DFT results

Formula; Symmetry; Theory; Highest polar longitudinal frequency [cm-1]
monoclinic BaThP₂O₈; C2/c, No. 15; r2SCAN meta-GGA; 1148